Calculated properties

Within r²SCAN, an O atom (bonded to 3 In and 1 Ga; to 2 In and 1 Ga without the defect; 3.37 Å from the defect) at an O vacancy with one H 3.7 Å away (charge -1; as H on metal; the missing O was bonded to 1 In, 1 Ga and 1 Zn; the metals nearest to the vacant site are In at 2.2 Å, In at 2.6 Å, Ga at 3.3 Å, Zn at 3.6 Å and Ga at 3.8 Å) in amorphous In-Ga-Zn-O (In:Ga:Zn = 2:1:1) (remark: not checked against measurements; a learned potential made the glass; it may ionize in a larger cell; metals trap two of the electrons, and in HSE06 such forms are almost never as stable as charge +1; includes a lasting rearrangement of the glass; without the cell's charged background, about 0.2 eV higher per unit of positive charge; with the core hole its sign may differ) is found to have a ΔE<sub>B</sub>(O 1s, initial state) with respect to the pristine-film O average of -0.01 eV and an initial-state ΔBE(O 1s) vs. the same atom without the defect of 0.28 eV.
Within PBEsol, the (0001) twin boundary in WC-type TaN (pulled along its normal at 0 K with the lateral lattice held, 16-site bicrystal 2.9 Å across at its narrowest with boundaries 11 Å apart, 520 eV cutoff, strain counted from the clean bicrystal's length, tension positive) is found to have a normal stress under 18% tensile strain of 85.4 GPa, a normal stress under 18.75% tensile strain of 84.7 GPa and a normal stress under 19.5% tensile strain of 83.7 GPa.
Within r²SCAN+rVV10 with HSE06 band edges, the point defect Mn<sub>i</sub> in alpha-dibismuth triselenide (with the pure elements as reservoirs) (remark: a lower state may be missing; not checked against measurements) is found to have a midgap formation energy of -1.14 eV and a stable charge state q at midgap E<sub>F</sub> of 2 e.
atomic P on the Si-terminated C49-TiSi2(021) surface (axes a < c < b, 1.2 P atoms/nm², most stable site) was studied in r²SCAN+rVV10 on rescaled rev-vdW-DF2 geometries (remark: the same calculation in rev-vdW-DF2 missed its lab check on pure metals; the real surface would probably be partly covered by its own adatoms), where its binding energy of P to the surface with respect to gaseous PH<sub>3</sub> minus 3/2 H<sub>2</sub> (negative when exothermic) equals -1.26 eV.
The point defect Cd<sub>In</sub> in cubic diindium trioxide (charge 0, spin 1/2, on the In site with 6 O at a mean 2.19 Å, about C2 symmetry, nucleus: In with 6 O at 2.13 to 2.23 Å, 2.22 Å from the atom with the most spin, mean of 2 alike) was studied in PBEsol on HSE06 geometries, where its ¹¹⁵In nuclear quadrupole coupling constant equals 114 MHz and its ∫(ρ↑ − ρ↓) dV over the atom's Voronoi cell equals 0.000 electrons.
Within optB88-vdW on rev-vdW-DF2 geometries, an ordered monolayer of the carboxylic acid C3H6O2 (R-COOH → RCOO* + ½ H2, R = ethyl) on unmodified aluminum (111) (remark: this kind of calculation missed its lab check) is found to have a surface density that minimises the energy per adsorbed molecule (3.63, 4.15 and 4.84 compared) of 4.84 molecules/nm².
Within DLPNO-CCSD(T)/CBS//B3LYP-D4 plus ωB97M-V/SMD solvation, the aqueous reaction CH3C(O)OOH + Si(OH)3(SiH2SiH3) → CH3COOH + Si(OH)3(OSiH2SiH3) (undissociated molecules at 1 mol/L in pure water, no explicit solvent) (remark: checked against only a few measurements) is found to have a ΔG<sub>rxn</sub> at 25 °C of -544.6 kJ/mol.
The point defect Re<sub>Al</sub> in wurtzite aluminium nitride (space group P6<sub>3</sub>mc, no. 186) (net spin 0 μB at charge +4 and 1 μB at charge +3) was studied in HISS (remark: an unsure charge correction; such values missed their lab check), where its reorganisation energy λ for q = +4, starting at the q = +3 equilibrium geometry equals 0.83 eV, its S (q = +4, from the q = +3 geometry) equals 13, its effective harmonic phonon energy of the q = +4 potential energy curve in the +4/+3 configuration coordinate diagram equals 59 meV, its reorganisation energy λ for q = +3, starting at the q = +4 equilibrium geometry equals 0.86 eV, its S (q = +3, from the q = +4 geometry) equals 13 and its effective harmonic phonon energy of the q = +3 potential energy curve in the +4/+3 configuration coordinate diagram equals 59 meV.
The reaction Ge-Se + HBr → Ge-Br + H-Se of one molecule with one Ge-Se bond in a-GeSe<sub>2</sub> (at one 2.5 Å bond picked for a low transition state, with the attacked Ge bonded to 3 Se, and the leaving Se to 2 Ge at an angle of 93° to the bond, at the transition state) was studied in r²SCAN+rVV10 (remark: a learned potential made the glass), where its Bader charge on Ge at the site of attack equals 0.74 e, its leaving Se Bader charge equals -0.47 e, its Bader effective charge of the Br atom originating from the molecule equals -0.45 e and its net atomic charge of the transferred H from Bader analysis equals 0.20 e.
Within HSE06//r²SCAN+rVV10, a rearranged form of hydroxylated tetragonal SrTiO3(001), SrO-ended, with OH that bridge two Sr and lattice OH, after adsorbing 5.0 HF per nm² (1.21 nm² cell) (remark: a rebuilt layer, which a real surface needn't reach) is found to have a ΔE<sub>vac</sub> vs. the unmodified surface (referenced to the potential deep in the slab) of 0.88 eV.
A Hf atom (bonded to 6 O at 1.97 to 2.53 Å; 1.9 Å from the defect's centre; 1.1 Å into the amorphous HfO2 from the SiO2/HfO2 interface nearest the channel's upper face) at an O vacancy (charge 0; 0.9 Å into the amorphous HfO2 from the SiO2/HfO2 interface nearest the channel's upper face) in a stack of film of HfO<sub>2</sub> on SiO<sub>2</sub>-covered Si(110) was studied in HSE06 ΔSCF (remark: atoms' shifts narrowly missed their lab check; one small model of the interface; a final state kept from drawing electrons into an empty level; the frozen core made Hf's shifts 21% too large in test molecules), where its Hf 4f chemical shift from the average binding energy in the bulk-like region of the amorphous HfO<sub>2</sub> in the absence of the defect equals -0.50 eV.
Within r²SCAN+rVV10//rev-vdW-DF2, CH<sub>3</sub>N(CH<sub>3</sub>)CH(O)CHN(CH<sub>3</sub>)CH<sub>3</sub>(a) → CH<sub>3</sub>N(CH<sub>2</sub>)CHCH(O)N(CH<sub>3</sub>)CH<sub>3</sub>(a) + H(a) on the Co(0001) facet (remark: the same calculation in rev-vdW-DF2 missed its lab check) is found to have an E<sub>TS</sub> − E<sub>IS</sub>, with the adsorbed reactant as initial state of 1.04 eV.
Within rev-vdW-DF2//r²SCAN+rVV10, the reaction Sb(CH3)3(g) → Sb(CH3)2* + CH3* (dissociative adsorption) at the two atoms of one dimer (bare As and bare As) on clean β2(2×4)-reconstructed GaAs(001) (the dimer is a top one, 2.55 nm² cell) (remark: not checked against measurements; the adsorbed state is at another site) is found to have an E<sub>ads</sub> before reaction (negative = bound) of -0.99 eV.
Within r²SCAN+rVV10, the reaction N-SiI3* + NH3 → N-SiI2(NH2)* + HI (co-reactant's ligand exchange; following N-H* + SiI4 → N-SiI3* + HI; the grafted Si is bonded to one NH of the surface) on β-Si3N4(0001) with 6.0 NH2 and 6.0 NH per nm² (1.50 nm² cell) is found to have a zero-point energy correction to the activation barrier from the adsorbed state of -0.07 eV, a ZPE correction to the TS energy (relative to separated reactants) of 0.11 eV, a vibrational zero-point contribution to the adsorption energy ΔE<sub>ads</sub> in the pre-reaction complex of 0.18 eV and a ZPE correction to the reaction energy from separated reactants to separated products of -0.08 eV.
Within PBEsol at r²SCAN's lattice, the S<sub>Si</sub>-Se<sub>Si</sub> complex in diamond cubic elemental silicon (charge 0, C3v symmetry, atom: the defect's S, with 3 Si as neighbours) is found to have a highest local vibrational mode (LVM) frequency with only this atom allowed to move (64-site supercell, single-k-point sampling) of 281 cm⁻¹.
Within LAK on r²SCAN geometries, an O atom (bonded to 1 In and 3 Zn at 1.91 to 2.22 Å) (the lower in coupling of 2 such) in amorphous In-Zn oxide (In:Zn = 1:5) (defect-free, quenched sample 4) (remark: such values missed their lab check; a learned potential made the glass) is found to have a ¹⁷O C_Q of 2.29 MHz.
Within r²SCAN, diffusion of the pair of substitutional P and a vacancy on Si sites in bulk tetragonal MoSi2 (remark: this method missed its lab check) is found to have a migration energy of 0.86 eV.
An In atom (bonded to 5 O at 2.08 to 2.22 Å) in amorphous In-Ga oxide (In:Ga = 2:1) (defect-free, quenched sample 7) was studied in r²SCAN with semicore states (remark: such values missed their lab check, which had only other elements; a learned potential made the glass), where its ¹¹⁵In quadrupole coupling C_Q (eQV_zz/h) equals 85 MHz.
Within harmonic transition-state theory on r²SCAN+rVV10//rev-vdW-DF2, the reaction Al(hfac)Cl2* → Al(hfac)Cl* + Cl* on Al/Cu-terminated θ-CuAl2(101) (hfac: hexafluoroacetylacetonate) (remark: the same calculation in rev-vdW-DF2 missed its lab check on barriers; the surface itself rearranges; an earlier saddle may be higher) is found to have a log₁₀ of the forward rate constant k<sub>f</sub> (s⁻¹) at 200 °C of 11.4, a log₁₀ of the forward rate constant k<sub>f</sub> (s⁻¹) at 300 °C of 11.6 and a log₁₀ of the forward rate constant k<sub>f</sub> (s⁻¹) at 400 °C of 11.8.
Within r²SCAN, a freestanding 0.83-nm-thick (10-10)-oriented thin film of Al<sub>3</sub>Ir (space group P6<sub>3</sub>/mmc, no. 194) (7 atomic layers, both faces Al-terminated, 300 K, current along [1-210], by projection on atomic spheres) is found to have a fraction of the ballistic conductance carried by layer 7 from the top (Al) of 8.0 %.
Within r²SCAN with half a core hole, an O atom (neighbours Ga at 1.88 Å (which has 4 O), Ga at 1.89 Å (5 O), Ga at 1.91 Å (5 O)) in amorphous InGaO_x (In/Ga = 1/5) (defect-free, quenched sample 5, 1 eV broadening, energy scale calibrated to ZnO's measured peak) (remark: not checked against measurements; a learned potential made the glass) is found to have a peak absorption cross section at the oxygen K edge (1st peak out of 3) of 1.45 Mb, an O K-edge absorption cross section at the 2nd of 3 peaks of 0.81 Mb and an O K-edge NEXAFS cross section at the 3rd of 3 maxima of 0.56 Mb.
Within r²SCAN+rVV10//rev-vdW-DF2, the formation of C* and N* from surface-bound CN on the (321) facet of Mo with preadsorbed C at an areal density of 9.0 nm⁻² (1.11 nm² cell) (remark: not checked against measurements; the surface itself rearranges; the search may have missed a lower arrangement of the layer; may include a further rebuilding of the surface) is found to have an energy change of the surface reaction, each species adsorbed on its own of -0.82 eV.
Within r²SCAN+rVV10, the reaction Si-O + H2 → Si-H + H-O of one molecule with one Si-O bond in a-La<sub>2</sub>Si<sub>2</sub>O<sub>7</sub> (at one 1.63 Å bond picked for a low transition state, with the attacked Si bonded to 4 O, and the leaving O to 1 Si and 2 La at angles of 99° and 124° to the bond, in the product) (remark: a learned potential made the glass; other bonds change too) is found to have a Bader charge on Si at the site of attack of 3.10 e, a leaving O Bader charge of -1.36 e, a QTAIM charge of the molecule's attacking H atom of -0.71 e and a net atomic charge of the transferred H from Bader analysis of 0.60 e.
Within HSE06, the N<sub>O</sub>-N<sub>O</sub> complex in ordered Hf<sub>0.5</sub>Zr<sub>0.5</sub>O<sub>2</sub> (space group Pc, no. 7) (polar orthorhombic phase, Hf and Zr in alternate (001) planes, charge -1, spin 1/2, on the O site with 2 Hf and 1 Zr at a mean 2.11 Å and the O site with 2 Hf and 2 Zr at a mean 2.19 Å, about C1 symmetry, nucleus: O with 2 Zr at 2.02 to 2.22 Å and 1 Hf at 2.11 Å, 2.86 Å from the atom with the most spin) (remark: this charge is never the stable one) is found to have a ¹⁷O principal hyperfine coupling constant (smallest in magnitude) of -5.61 MHz, an oxygen-17 hyperfine interaction tensor eigenvalue with the middle absolute value of -5.69 MHz, a ¹⁷O principal hyperfine coupling constant (largest in magnitude) of -16.7 MHz and a core contribution to the ¹⁷O Fermi contact term of 2.84 MHz.